First-principles data

ωB97M-V//ωB97X-D3(BJ) predicts that the gas-phase dissociative ionization e⁻ + Co(C2Me2)(CO)(NO) → Co(C2Me2)(CO) + NO⁺ + 2 e⁻ (C2Me2: 2-butyne) (remark: not checked against measurements; far from the other functionals; spin-contaminated) has a thermochemical onset at 0 K of 11.19 eV.

r2SCAN-D4//ωB97X-D3(BJ) gives the gas-phase dissociative electron attachment e⁻ + HfF4(NH3) → HfF3(NH3) + F⁻ (remark: not checked against measurements) a thermochemical onset at 0 K of 3.71 eV.

B2GP-PLYP-D3(BJ)//ωB97X-D3(BJ) predicts that the gas-phase dissociative electron attachment e⁻ + ScI2(OH) → ScI2⁻ + OH (remark: not checked against measurements) has a thermochemical onset at 0 K of 3.94 eV.

ωB97M-V//ωB97X-D3(BJ) predicts that the gas-phase dissociative electron attachment e⁻ + SiH2Ph → SiH2 + Ph⁻ (remark: not checked against measurements) has a thermochemical onset at 0 K of 2.03 eV.

PBE0-D3(BJ)//ωB97X-D3(BJ) predicts that the gas-phase electron-impact dissociative ionization e + CoF(CO) → Co(CO)⁺ + F + 2e (remark: not checked against measurements) has a thermochemical onset at 0 K of 12.28 eV.

PBE0-D3(BJ)//ωB97X-D3(BJ) predicts that the gas-phase dissociative ionization e⁻ + HOCH2CH2OH → HOCH2CH2O⁺ (rearranged) + H + 2 e⁻ (parent molecule: ethylene glycol) has a thermochemical onset at 0 K of 10.76 eV.

ωB97M-V//ωB97X-D3(BJ) gives the gas-phase dissociative ionization e⁻ + InMeCl → InMe⁺ + Cl + 2 e⁻ (remark: not checked against measurements) a thermochemical onset at 0 K of 10.18 eV.

B2GP-PLYP-D3(BJ)//ωB97X-D3(BJ) predicts that the gas-phase ion-pair formation e⁻ + SiBr(NMe2)2 → SiBr(NMe2)⁺ + NMe2⁻ + e⁻ (remark: not checked against measurements) has a thermochemical onset at 0 K of 9.87 eV.

ωB97M-V//ωB97X-D3(BJ) gives the gas-phase ion-pair formation e⁻ + GeH2(NH2) → GeH2⁺ (as loosely held pieces) + NH2⁻ + e⁻ (remark: not checked against measurements) a thermochemical onset at 0 K of 10.55 eV.

PBE0-D3(BJ)//ωB97X-D3(BJ) gives the gas-phase ion-pair formation e⁻ + Hdmamp → CH2NMe2⁺ + (CH3)2COH⁻ + e⁻ (parent molecule: 1-dimethylamino-2-methyl-2-propanol) (remark: not checked against measurements) a thermochemical onset at 0 K of 8.84 eV.

PBE0-D3(BJ)//ωB97X-D3(BJ) predicts that the gas-phase ion-pair formation e⁻ + In(NMe3) → In⁻ + NMe3⁺ + e⁻ (remark: not checked against measurements; an atom's spin-orbit lowering may be too small) has a thermochemical onset at 0 K of 7.60 eV.

CCSD(T)//ωB97X-D3(BJ) gives the gas-phase dissociative ionization e⁻ + AlMe(NEt2) → AlMe + NEt2⁺ (rearranged) + 2 e⁻ (remark: not checked against measurements) a thermochemical onset at 0 K of 7.47 eV.

ωB97M-V//ωB97X-D3(BJ) gives the gas-phase dissociative electron attachment e⁻ + MoO2(NMe2) → MoO2⁻ + NMe2 (remark: not checked against measurements) a thermochemical onset at 0 K of 1.73 eV.

PBE0-D3(BJ)//ωB97X-D3(BJ) predicts that the gas-phase dissociative ionization e⁻ + Ir(O2CH)2 → Ir(O2CH) + O2CH⁺ (rearranged) + 2 e⁻ (remark: not checked against measurements; a ground state's spin is unsure) has a thermochemical onset at 0 K of 12.58 eV.

B2GP-PLYP-D3(BJ)//ωB97X-D3(BJ) predicts that the gas-phase dissociative electron attachment e⁻ + Co(C2Me2)(CO)(NO) → Co(C2Me2)(CO)⁻ + NO (C2Me2: 2-butyne) (remark: not checked against measurements; a ground state's spin is unsure; spin-contaminated) has a thermochemical onset at 0 K of 1.91 eV.

r2SCAN-D4//ωB97X-D3(BJ) gives the gas-phase dissociative electron attachment e⁻ + GaH2(OMe) → GaH(OMe)⁻ + H (remark: not checked against measurements) a thermochemical onset at 0 K of 1.82 eV.

r2SCAN-D4//ωB97X-D3(BJ) gives the SiCl₃⁻ + CF₃⁺ ion-pair channel of gas-phase Si(CF₃)Cl₃ under electron impact (remark: not checked against measurements) a thermochemical onset at 0 K of 9.72 eV.

ωB97M-V//ωB97X-D3(BJ) gives the gas-phase dissociative electron attachment e⁻ + Me2CO → CH3CO + CH3⁻ (parent molecule: acetone) (remark: not checked against measurements) a thermochemical onset at 0 K of 3.54 eV.

CCSD(T)//ωB97X-D3(BJ) gives the gas-phase ion-pair process e⁻ + V(OH)₂ → V(OH)⁺ + OH⁻ + e⁻ (remark: not checked against measurements) a thermochemical onset at 0 K of 10.42 eV.

r2SCAN-D4//ωB97X-D3(BJ) gives the gas-phase electron-impact dissociative ionization e + TaF₅(OH₂) → TaF₄(OH₂)⁺ + F + 2e (remark: not checked against measurements) a thermochemical onset at 0 K of 12.85 eV.

B2GP-PLYP-D3(BJ)//ωB97X-D3(BJ) predicts that the gas-phase dissociative ionization e⁻ + TiCpH3 → TiCpH2 + H⁺ + 2 e⁻ (remark: not checked against measurements) has a thermochemical onset at 0 K of 15.98 eV.

CCSD(T)//ωB97X-D3(BJ) predicts that the dissociation of an isolated GeH₃Cl molecule into GeH₂Cl and H⁻ upon capture of a free electron (remark: not checked against measurements) has a thermochemical onset at 0 K of 2.84 eV.

PBE0-D3(BJ)//ωB97X-D3(BJ) predicts that the gas-phase dissociative ionization e⁻ + SnCl3(NHtBu) → SnCl2(NHtBu)⁺ + Cl + 2 e⁻ (remark: not checked against measurements) has a thermochemical onset at 0 K of 11.17 eV.

B2GP-PLYP-D3(BJ)//ωB97X-D3(BJ) predicts that the reaction FeI(CO)₂(g) + e⁻ → Fe(CO)₂⁻(g) + I(g) (remark: not checked against measurements; a ground state's spin is unsure) has a thermochemical onset at 0 K of 2.29 eV.